First-principles data

Task: estimate the DFT (r2SCAN) result for Nb2Pd3Se8 (Pbam).
Answer: formation energy from the elements -0.73 eV/atom

Task: estimate the DFT (r2SCAN) result for V5Rh4Ir (P4/mmm).
Answer: formation energy from the elements -0.43 eV/atom

Q: What does r2SCAN+U give for Cs4Ag3CuF12 (Im-3m)?
A: The formation energy from the elements is -2.16 eV/atom.

Task: estimate the r2SCAN+rVV10 result for KPu3Cl8 (Pm-3m).
Answer: formation energy from the elements -2.44 eV/atom

Q: What does DFT (r2SCAN) give for Hf5Co4Ru (P4/mmm)?
A: The formation energy from the elements is -0.49 eV/atom.

Q: What does r2SCAN+U give for Pb7Fe7F34 (P-1)?
A: The formation energy from the elements is -2.62 eV/atom.

Q: What does r2SCAN+rVV10 give for Rb6AgCl8 (R-3)?
A: The formation energy from the elements is -1.91 eV/atom.

Q: What does DFT (r2SCAN) give for YMgGe (I4/mmm)?
A: The formation energy from the elements is -0.75 eV/atom.